When Sc3CuAu2Zn3 (P-62m) is calculated with r²SCAN, the imaginary part of the interband dielectric function at 3 eV is 10 and the imaginary part of the interband dielectric function at 5 eV is 6.8. We ran r2SCAN+rVV10 on CuSe3I (R-3m) and found that its conduction-band effective mass is 0.48 m0. We ran HSE on LiAgCu2Br4 (I-42m) and found that its theoretical direct gap E_g^dir is 2.73 eV and its theoretical E_gap with SO coupling is 2.71 eV. When Er2Co2Al (Immm) is calculated with r²SCAN, the N(E_F) is 0.72 per eV per atom.